Formula; Symmetry; System; Theory; Remark; Result
surface reaction IrO(acac)(ads) → Ir(acac)(ads) + O(ads) on Ir(111); -; acac: acetylacetonate; harmonic transition-state theory on optB88-vdW//rev-vdW-DF2; the same calculation in rev-vdW-DF2 missed its lab check on barriers; "log10 of the forward rate coefficient in s⁻¹ at 200 °C 6.8; log10 of the forward rate coefficient in s⁻¹ at 300 °C 8.0; log10 of the forward rate coefficient in s⁻¹ at 400 °C 8.8; log10 of the reverse rate constant in s⁻¹ at 300 °C, per site at unit coverages 9.0"
Pd₄Nb₅As₄; I4/m; DFT-r2SCAN optimised crystal structure; r2SCAN + Boltzmann transport with a constant relaxation time; this method missed its lab check on Hall coefficients for a constant mean free path; "low-field ordinary Hall constant at 295 K for a field applied along the a direction (positive if hole-like) 1.48 ×10⁻¹⁰ m³/C; ordinary Hall coefficient R0 in the low-field limit (T = 295 K, H ∥ c, negative for electrons) 13.3 ×10⁻¹⁰ m³/C; directionally averaged low-field Hall coefficient R0 at T = 295 K 5.41 ×10⁻¹⁰ m³/C"
wurtzite-structure AlN containing 12.5 at.% lithium and 12.5 at.% tantalum relative to total cations; -; unstressed, disorder represented by a single Al₃₆Li₆Ta₆N₄₈ quasirandom cell; r2SCAN+rVV10; "this method missed its lab check; the gap is narrow, which makes responses unsure"; "ordinary component of the high-frequency dielectric tensor, E ⊥ c 5.37; extraordinary component of the high-frequency dielectric tensor, E ∥ c 6.17"
SiHF₃ on the Si-terminated (021) facet of TiSi₂ in the C49 structure (axis convention a < c < b); -; -; rev-vdW-DF2; -; "longest F–Si bond in the adsorbed species 1.59 Å; r(Si–H) within the adsorbate 1.47 Å"